First-principles data

Compound & Symmetry & System & Theory & Remark & Result & expt. \\
\hline
Fe7Co3 & P3m1, trigonal & - & DFT (PBEsol) & doubtful: it relaxed to a cell whose proportions differ from the given one's by over 8% & total magnetic moment per atom 0.48 Bohr magnetons per atom & Fe0.7Co0.3 (alloy, bcc, Im-3m): saturation moment per atom = 2.45 μB \\
Cu5Zn4Al & P4/mmm, tetragonal & - & PET-OMAD-S (machine-learned potential) & without LO-TO splitting & highest Γ-point phonon frequency 289 cm-1 & - \\
Li3MgRh4Zn4 & Cm & - & hybrid DFT (HSE06) & - & calculated VBM–CBM gap 0.00 eV & - \\
Be2CdZnSe4 & I-42m, tetragonal & - & hybrid DFT (HSE06) & - & calculated minimum direct energy gap 2.982 eV & - \\
Fe3GeO4 & I-42m, tetragonal & using the Cu3GeO4 cell parameters & DFT (r2SCAN) & - & electronic DOS in a window of about ±0.2 eV centered on the Fermi energy 0.475 states/eV per atom; DOS spin polarization near E_F -88.01 %; largest atomic spin magnetic moment 3.355 μB & - \\
chromium mononitride (CrN) & I4/mmm, tetragonal & - & DFT (PBEsol) & - & unit-cell parameter a 2.884 Å; c lattice constant 4.059 Å; density ρ 6.493 g/cm^3; average nearest-neighbor distance 2.029 Å; d_min(Cr–first shell) 2.029 Å; maximum distance from Cr to its first-shell neighbors 2.039 Å & CrN (fcc, Fm-3m): density = 6.14 g/cm³ \\
Ni3Co4Ga & P4/mmm, tetragonal & - & r2SCAN+SOC & - & total magnetic moment per atom 1.09 Bohr magnetons per atom & - \\
C7H4F2Se & P21/m, monoclinic & pressure: 0.5 GPa & r2SCAN+D4 & doubtful & hole effective mass (harmonic mean over directions) 4.825 m_0 & - \\